First-principles data

r2SCAN meta-GGA predicts that SiO2 (P3121, trigonal) (α-quartz structure, in shear on (0001) along [-12-10], other stresses relaxed) (remark: this method missed its lab check; the functionals may not fail in the same way; the indices depend on the axes' setting, which may be turned 180° about c from the usual one; in r2SCAN an instability sets in before the peak) has a theoretical strength as a fraction of the shear modulus (τ_th/μ) of 0.148. ωB97M-V with measured sublimation enthalpies and rev-vdW-DF2's formation energy of the solid gives the reaction Nb(N(CH3)2)5(g) + Si2H6(g) → NbSi2(s) + 5 CH3NCH2(g) + 11/2 H2(g) (remark: this method missed its lab check) an enthalpy of reaction at 298 K of 2.92 eV. r2SCAN meta-GGA predicts that a regular Si-O bond near the interface of Al2O3 on Si(001) (0.0 Å into the Si from interface 1, the upper (001) face of Si against Al2O3, total charge 0, reaction: Si-O + H2O → Si-OH + H-O) (remark: one path at one site in one model; the bonds that change differ from those named; not checked against measurements) has an energy of the initial state with respect to the neutral site plus free H2O of -0.27 eV, an apparent activation energy relative to the separated neutral site and gas-phase H2O of 1.87 eV and a FS energy referenced to the separated reactants, neutral site and gas-phase H2O of 0.99 eV. HISS + transition-state theory with a kT/h prefactor predicts that a regular O atom near the interface of amorphous Al2O3 on amorphous InGaZn4O7 (3.8 Å into the amorphous InGaZn4O7 from interface 2, total charge +1, reaction: among the atoms of O-H, a step that breaks Zn-O, Zn-O and O-H and forms Zn-O and O-H) (remark: one path at one site in one model; a more direct path may be much lower; not checked against measurements) has a log10(k_forward [s⁻¹]), ZPE included, at 125 °C of 0.0, a log10(k_forward [s⁻¹]), ZPE included, at 400 °C of 5.5, a log10 k_r (s⁻¹, ZPE-corrected, T = 125 °C) of 4.7 and a log10 k_r (s⁻¹, ZPE-corrected, T = 400 °C) of 8.3. HSE06 hybrid DFT gives the vacancy-F pair (V_Zr–F_O) in ordered Hf0.5Zr0.5O2 (Pc, monoclinic) (an ordered alloy, in its lowest form at each charge) (remark: not checked against measurements) a minimum eigenvalue of the elastic dipole tensor P(q = -3), electron chemical potential at the VBM (positive for a defect that expands the host) of 2.4 eV, a P_2 (principal elastic dipole components ordered P_1 ≤ P_2 ≤ P_3, positive = expansive), q = -3, E_F = E_VBM of 12.7 eV and a P_max(q = -3, E_F = E_VBM), largest eigenvalue of the elastic dipole tensor (positive = expansion) of 15.1 eV. LAK on r2SCAN geometries predicts that a Zn atom (bonded to 4 O at 1.91 to 2.18 Å) in amorphous InGaZnO4 (defect-free, quenched sample 5) (remark: such values missed their lab check; a learned potential made the glass) has a nuclear quadrupole coupling constant C_Q of ⁶⁷Zn of 43.5 MHz. rev-vdW-DF2//r2SCAN+rVV10 predicts that bis(cyclopentadienyl)dihydridomolybdenum adsorbed on a full inhibitor layer of (dimethylamino)trimethylsilane (bound by SiMe3(NMe2) → SiC5H14N* + ½ H2; 2.0 per nm²), less one molecule per cell, on pristine W(110) (1.48 nm² cell) (remark: not checked against measurements) has a non-dissociative adsorption energy (negative if bound) of -3.87 eV. PBE0-D3(BJ)//ωB97X-D3(BJ) predicts that the gas-phase ion-pair formation e⁻ + ZnClI → ZnCl⁺ + I⁻ + e⁻ (remark: not checked against measurements) has a thermochemical threshold at 0 K of 9.24 eV. LAK on r2SCAN geometries predicts that an In atom (bonded to 5 O; 2.68 Å from the defect) at interstitial H (charge +1; as a hydroxyl; nearest metals Zn at 2.5 Å, Zn at 2.6 Å, In at 2.7 Å, In at 3.0 Å and Zn at 3.3 Å) in amorphous In-Ga-Zn oxide (In:Ga:Zn = 5:1:6) (remark: such values missed their lab check, which had only other elements; a learned potential made the glass) has a quadrupole coupling constant C_Q of ¹¹⁵In of 312 MHz. PBE0-D3(BJ) predicts that gaseous Zr(NHEt)(NMe2)3 has a shortest Zr-N bond length (center to ligand) of 2.042 Å, a longest Zr-N bond length, centre to ligand of 2.063 Å, an IAO atomic charge at the Zr centre of 1.39 e and a QTAIM charge on the central Zr of 2.40 e. scalar-relativistic r2SCAN predicts that the isolated neutral Mo–Pt diatomic system (lowest electronic state found, the interaction energy over the bare nuclei's repulsion) (remark: not checked against measurements; lacks spin-orbit coupling, which matters here) has a screening function of the repulsive pair potential at 1.1 Å of 0.00348, a screening function of the repulsive pair potential at 1.2 Å of 0.00233, a screening function of the repulsive pair potential at 1.3 Å of 0.00153, a screening function of the repulsive pair potential at 1.4 Å of 0.000986, a screening function of the repulsive pair potential at 1.5 Å of 0.000609 and a screening function of the repulsive pair potential at 1.6 Å of 0.000354. r2SCAN meta-GGA predicts that the 30° Shockley partial in AlP (F-43m) (Burgers vector 1/6⟨112⟩, line along ⟨110⟩, glide plane (111), core structure: glide set, with its core atoms paired along the line, dipole array with cores 19 Å apart) (remark: not checked against measurements) has an E_core (r_c = b, mean of Al and P cores) of 0.211 eV/Å, a total energy per unit length of dislocation line, E_core + E_el + E_SF, Al/P core average of 0.459 eV/Å, a prelogarithmic energy factor of 0.134 eV/Å and a dislocation excess volume per unit length (average of Al and P cores) of 1.1 Å³/Å. r2SCAN ΔSCF on r2SCAN+rVV10 geometries predicts that a C atom (in C2H5O; bonded to 2 H, O and C) of reacted EtOH (split into C2H5O (on Ta) and H (on Ta)) on bare Ta(110) (coverage 0.81 per nm²) (remark: other products may be lower) has a C 1s core-electron binding energy (CEBE) from E_F on a scale anchored to one measured line of 286.35 eV. rev-vdW-DF2 predicts that the reaction AlH(Cp)* → AlH* + (Cp)* on Al-terminated Al3Ta(110) (remark: this method puts whole depositions too far uphill) has a reaction energy at infinite separation of the adsorbed species of 0.56 eV. r2SCAN ΔSCF on HSE06 geometries predicts that an O atom (bonded to 1 Si at 1.56 Å and 1 Hf at 2.01 Å with an angle of 126°; 0.1 Å into the amorphous HfO2 from the SiO2/HfO2 interface nearest the channel's upper face) in a stack of HfO2/SiO2 on (001) Si0.75Ge0.25 coherently strained to silicon (remark: atoms' shifts narrowly missed their lab check; one small model of the interface; the alloy is an ordered stand-in; includes this model's interface dipole) has an O 1s binding energy shift with respect to the average peak position within the amorphous SiO2 on the upper surface of the channel of -1.61 eV. RPBE on rescaled PBEsol geometries gives the (5 -1 1) free surface of Al (Fm-3m, cubic) (unreconstructed, vicinal to (100)) (remark: not checked against measurements) a surface formation energy of 0.90 J/m2. HSE06 on r2SCAN+rVV10 geometries predicts that polar orthorhombic (Pca21) Hf0.25Zr0.75O2 (stress-free, one quasi-random Zr24Hf8O64 cell, uniform polarization reversal with the polar and spacer layers swapping roles) (remark: not checked against measurements; may be too low, as this method's own top may lie elsewhere; another path to the same state is lower) has a switching barrier E_b of 51.2 meV per formula unit. ωB97M-V//r2SCAN+rVV10 gives the reaction O-H* + SiMe3(NMe2) → O-SiMe3* + HNMe2 (first ligand exchange) on amorphous Al2O3 with 7.2 OH per nm² (1.11 nm² cell) (remark: r2SCAN+rVV10 missed its lab check on barriers; one patch of a glass that a learned potential made; the barrier may be largely the molecule's release from another site; the saddle may be that of another motion) a surface reaction barrier from the adsorbed reactant, E_act of 0.86 eV, an apparent barrier referenced to separated reactants of -0.43 eV, an E_a,rev (from adsorbed products) of 1.27 eV and an overall barrier height, largest energy difference between any state and a later, higher one, counting desorption of 0.91 eV. GGA-PBEsol predicts that C_i migration in ferroelectric orthorhombic HfO2 (path: the lowest for long-range travel along one line, charge -2) (remark: a rival form or path lies close; not checked against measurements) has a lowest eigenvalue of the saddle-point elastic dipole tensor relative to the orientation-averaged ground state (positive for lattice expansion) of -2.5 eV, a middle eigenvalue of ΔP = P_saddle − ⟨P_ground state⟩, with ⟨ ⟩ the average over orientations (positive for lattice expansion) of 3.6 eV and a largest eigenvalue of ΔP_ij = P_ij(saddle) − ⟨P_ij(ground state)⟩ averaged over orientations (positive for lattice expansion) of 16.7 eV. r2SCAN + SOC predicts that AuHf2 (I4/mmm, tetragonal) (r2SCAN structure) has a G/A (ballistic) across (001) of 0.271 ×10¹⁵ S/m², a G/A (ballistic) across (100) of 0.357 ×10¹⁵ S/m², a G/A (ballistic) across (110) of 0.382 ×10¹⁵ S/m², a G/A (ballistic) across (101) of 0.351 ×10¹⁵ S/m² and a G/A (ballistic) across (111) of 0.378 ×10¹⁵ S/m². r2SCAN+rVV10//rev-vdW-DF2 gives the reaction Cu(P(CH3)3)(Cp)* + H* → Cu(P(CH3)3)* + CpH* on Al-terminated θ-CuAl2(001) (remark: the same calculation in rev-vdW-DF2 missed its lab check; only an estimate, as no saddle converged) an activation barrier with respect to the separately adsorbed reactants of 0.09 eV. r2SCAN meta-GGA predicts that wurtzite Al0.67Sc0.33N alloyed with B at 16.7% of the cation sites ((0001) film at -2% biaxial strain, one quasi-random Al24Sc16B8N48 cell, single domain) (remark: not checked against measurements) has a piezoelectric stress constant e33 of 1.62 C/m², a piezoelectric stress constant e31 of -0.69 C/m², a piezoelectric stress constant e15 of -0.33 C/m² and an effective e31 of a clamped film of -1.51 C/m². ωB97M-V/SMD//B3LYP-D4 gives Si–C bond cleavage in the SiC or SiCO cluster model Si(OH)3-CH2SiH3 by OH⁻ in aqueous solution (1 further explicit water, etchant at 1 mol/L, associative path) (remark: this method missed its lab check; with so few waters the separated reactants lie too high, so the etchant seems too reactive) a Gibbs free energy of the reactant complex relative to the separated reactants at 25 °C of -23.0 kJ/mol, a Gibbs free energy of the first transition state (Si-O bond formation and H transfer) relative to the separated reactants at 25 °C of 28.1 kJ/mol, a relative Gibbs energy of the intermediate adduct (25 °C, separated reactants taken as zero) of 1.8 kJ/mol, a free energy of the second transition state (Si–C bond breaking and hydrogen transfer) relative to the isolated reactants at 25 °C of 65.1 kJ/mol and a ΔG of the product complex vs. separated reactants (25 °C) of -102.4 kJ/mol. HSE06 hybrid DFT gives interstitial F in ZnTe (F-43m) a F–Zn nearest-neighbour bond length for charge +1 of 2.01 Å. RPBE + a wind-force scattering model predicts that the vacancy-mediated jump of one Sb solute atom into an adjacent vacant Ru site in Ru (P63/mmc, hexagonal) (2.7 Å jump with fractional vector 1, 1, 0) (remark: the same calculation in r2SCAN missed its lab check; its sign is often wrong in transition metals) has an electromigration wind-force coefficient K, Z*_wind × ρ, with j parallel to the jump vector (negative = force in the direction of electron flow) of 109 μΩ cm. r2SCAN ΔSCF on r2SCAN+rVV10 geometries predicts that an O atom (bonded to Mo, and to Al of the surface; one of 2 alike) of intact adsorbed MoO2Cl2 on clean (110) surface of NiAl (coverage 1.08 per nm²) (remark: not checked against measurements) has an O 1s binding energy shift relative to O bonded to Mo in gas-phase MoO2Cl2 (work function of the adsorbate-free surface added) of -3.63 eV, an O 1s initial-state shift vs. Mo-bound O in MoO2Cl2(g), adsorbate-free surface work function added of -0.86 eV and an O 1s BE shift due to final-state effects, referenced to O bound to Mo in MoO2Cl2 vapor (WF of the adsorbate-free surface added to the BE) of -2.77 eV. ωB97M-V/C-PCM//B3LYP-D4 gives the Si–Br cleavage reaction of SiH3-Br with HF2⁻ in water (3 further explicit waters, etchant at 1 mol/L, associative path) (remark: this method missed its lab check; rough, as its top isn't a saddle) a Gibbs energy of activation at 25 °C taken as the largest increase from the reactants or any preceding minimum of 31.7 kJ/mol and a lg(k/s⁻¹) per bond from Eyring theory at 25 °C and c(etchant) = 1 mol/L of 7.2. HSE06 on r2SCAN+rVV10 geometries predicts that a free-standing (101) film of 4 cation layers cut from rutile (P42/mnm) TiO2 (bare) (remark: not checked against measurements; the k-mesh can miss a band edge) has a two-surface average ionization energy (IE) of 7.75 eV, a mean electron affinity of the two faces of 4.03 eV and a calculated energy band gap (counting any surface states) of 3.72 eV. ωB97M-V//PBE0-D3(BJ) predicts that the gas-phase reaction Ti(NHMe)(OMe)3 → TiH(OMe)3 + HN=CH2 (remark: not checked against measurements) has a reaction enthalpy ΔH_r at T = 298 K of 186.1 kJ/mol, a ΔG_r at 298 K and 1 bar of 143 kJ/mol, a ΔG_r at 500 K and 1 bar of 111 kJ/mol and a ΔG_r at 700 K and 1 bar of 81 kJ/mol. ωB97M-V//ωB97X-D3(BJ) predicts that the reaction FeOBr(g) → FeO(g) + Br(g) (remark: not checked against measurements; the double hybrid and the other functionals disagree) has a 0 K bond dissociation energy of 3.30 eV. r2SCAN+rVV10 gives the reaction Si (adatom) + Al (top layer) → Si (top layer) + Al (adatom) (an adatom's exchange into the top layer) on clean (11-20) surface of AlN (1.07 nm² cell) (remark: not checked against measurements) a reaction energy (ΔE_rxn) of -0.38 eV. r2SCAN+rVV10 predicts that tricarbonyl(cycloheptatriene)molybdenum adsorbed on a full inhibitor layer of butanethiol (bound by BuSH → C4H9S* + ½ H2; 5.9 per nm²) on pristine Mo(110) (1.54 nm² cell) (remark: not checked against measurements) has a non-dissociative adsorption energy (negative if bound) of -0.49 eV.